Formula & Case & Functional & Remark & Ratio of reverse rate constants for H and D, k_r(H)/k_r(D), at 125 °C & Ratio of reverse rate constants for H and D, k_r(H)/k_r(D), at 400 °C \\
\hline
regular In–O bond near the a-Al₂O₃/bixbyite In₂O₃(001) interface & 0.3 Å into the amorphous Al2O3 from interface 1, total charge 0, reaction: In-O + H2 → In-H + H-O & r2SCAN + harmonic transition-state theory & one path at one site in one model; the bonds that change differ from those named; the products have a lower arrangement; only H's modes are counted; no tunnelling; not checked against measurements & 2.7 & 2.1 \\
N_2O≡Si dangling bond near the Si(001)/Si₄O₅N₂ interface & 4.1 Å into the amorphous Si4O5N2 from interface 1, total charge 0, reaction: Si-H + HF → Si-F + H2 & r2SCAN + harmonic transition-state theory & one path at one site in one model; an end point may not be fully relaxed; more than one step, with one saddle converged; the products have a lower arrangement; only H's modes are counted; no tunnelling; not checked against measurements & 1.4 & 1.7 \\
V_O near the a-HfO₂/a-InGaZn₄O₇ interface & 1.8 Å into the amorphous InGaZn4O7 from interface 1, total charge +2, reaction: H in the O vacancy + H on a nearby anion → the vacancy + H2 & r2SCAN + harmonic transition-state theory & one path at one site in one model; only H's modes are counted, with one too many at the saddle; no tunnelling; not checked against measurements & 1.4 & 1.3 \\
near-interfacial V_O center in the Al₂O₃ (amorphous)/β-Ga₂O₃(2̄01) stack & 1.1 Å into the β-Ga2O3 from interface 1, total charge +2, reaction: H in the O vacancy + H on a nearby anion → the vacancy + H2 & r2SCAN + harmonic transition-state theory & one path at one site in one model; only H's modes are counted, with one too many at the saddle; no tunnelling; not checked against measurements & 1.4 & 1.3 \\
a Si dangling bond (backed by three Si) near the interface of HfO2/SiO2 on Si(001) & 0.4 Å into the Si from interface 1, the upper (001) face of Si against SiO2, total charge +1, reaction: Si-H + H on an anion → bare Si + H2 & r2SCAN + harmonic transition-state theory & one path at one site in one model; the products have a lower arrangement; only H's modes are counted; no tunnelling; the same calculation in HSE06 missed its lab check & 2.7 & 2.3 \\
SiO₂ on Si(001), model 2 & Si dangling bond (backed by three Si, a centre of the Pb family) near the interface, 1.2 Å into the Si from interface 2, total charge 0, reaction: Si-H + HF → Si-F + H2 & r2SCAN + harmonic transition-state theory & one path at one site in one model; the products have a lower arrangement; only H's modes are counted; no tunnelling; not checked against measurements & 1.7 & 1.8 \\
N_2O≡Si dangling bond near the Si(001)/Si₂N₂O interface & 3.5 Å into the amorphous Si2N2O from interface 1, total charge 0, reaction: Si-H + HF → Si-F + H2 & r2SCAN + harmonic transition-state theory & one path at one site in one model; the products have a lower arrangement; only H's modes are counted; no tunnelling; not checked against measurements & 2.1 & 2.0 \\
regular Hf-O bond near the interface of HfO2 on Si(001) & 1.7 Å into the amorphous HfO2 from interface 1, the upper (001) face of Si against HfO2, total charge 0, reaction: among the atoms of Hf-O + H2, a step that breaks Si-O and H-H and forms Si-H, O-Hf and O-H & r2SCAN + harmonic transition-state theory & one path at one site in one model; a more direct path may be much lower; an end point may not be fully relaxed; more than one step, with one saddle converged; only H's modes are counted, with one too many at the saddle; no tunnelling; not checked against measurements & 1.2 & 1.2 \\
a Si dangling bond (backed by two C and one N) near the interface of nitrided SiO2 on 4H-SiC(11-20) & 0.6 Å into the 4H-SiC from interface 1, total charge 0, reaction: Si• + H2O → Si-OH + H & r2SCAN + harmonic transition-state theory & one path at one site in one model; an end point may not be fully relaxed; more than one step, with one saddle converged; the path dips below its end; only H's modes are counted; no tunnelling; not checked against measurements & 1.1 & 1.3 \\
an O vacancy near the interface of Al2O3 on cation-terminated In0.5Ga0.5As(001) & 0.1 Å into the In0.5Ga0.5As from interface 1, the upper cation-terminated (001) face of In0.5Ga0.5As against Al2O3, total charge +2, reaction: H in the O vacancy + H on a nearby anion → the vacancy + H2 & r2SCAN + harmonic transition-state theory & one path at one site in one model; the products have a lower arrangement; only H's modes are counted, with one too many at the saddle; no tunnelling; not checked against measurements & 1.4 & 1.3 \\
V_O near the a-SiO₂/a-InGaZnO₄ interface & 0.8 Å into the amorphous InGaZnO4 from interface 1, total charge +2, reaction: among the atoms of H in the O vacancy + H on a nearby anion, a step that breaks In-O, Zn-O, Zn-O, O-H and Si-H and forms Ga-O, In-O, Zn-O, O-H and Si-H & r2SCAN + harmonic transition-state theory & one path at one site in one model; a more direct path may be much lower; more than one step, with one saddle converged; only H's modes are counted; no tunnelling; not checked against measurements & 1.3 & 1.3 \\
V_O near the a-Al₂O₃/a-In₃GaZn₂O₈ interface & 1.4 Å into the amorphous Al2O3 from interface 2, total charge 0, reaction: the O vacancy + H2 → 2 H on its cations & r2SCAN + harmonic transition-state theory & one path at one site in one model; only H's modes are counted; no tunnelling; not checked against measurements & 2.2 & 1.7 \\
dangling bond on a germanium atom with two Ge and one O nearest neighbors, in the vicinity of the GeO₂/Ge(001) interface & 0.9 Å into the Ge from interface 1, total charge +1, reaction: Ge-H + H on an anion → bare Ge + H2 & r2SCAN + harmonic transition-state theory & one path at one site in one model; only H's modes are counted; no tunnelling; not checked against measurements & 1.7 & 1.7 \\
a regular O atom near the interface of amorphous HfO2 on amorphous In3GaZn2O8 & 3.4 Å into the amorphous HfO2 from interface 2, total charge +1, reaction: O-H → H on another O, sought towards the channel's middle & r2SCAN + harmonic transition-state theory & one path at one site in one model; the products have a lower arrangement; only H's modes are counted; no tunnelling; not checked against measurements & 3.4 & 2.3 \\
V_O near the a-HfO₂/a-SiO₂ interface & 1.5 Å into the amorphous SiO2 from interface 1, total charge +2, reaction: H in the O vacancy + H on a nearby anion → the vacancy + H2 & r2SCAN + harmonic transition-state theory & one path at one site in one model; more than one step, with one saddle converged; only H's modes are counted; no tunnelling; not checked against measurements & 1.2 & 1.5 \\
regular Zn-O bond near the a-Al₂O₃/a-InGaZn₄O₇ interface & 0.2 Å into the amorphous Al2O3 from interface 1, total charge 0, reaction: among the atoms of Zn-O + HF, a step that breaks Zn-O, O-H, O-Al, Al-O, Al-O, Al-O, Al-O and F-H and forms Ga-O, O-Al, O-Al, O-Al, Al-O, Al-F, Al-O, Al-O, Al-O, Al-F, Al-O and O-H & r2SCAN + harmonic transition-state theory & one path at one site in one model; a more direct path may be much lower; an end point may not be fully relaxed; more than one step, with one saddle converged; the products have a lower arrangement; only H's modes are counted; no tunnelling; not checked against measurements & 1.4 & 1.4 \\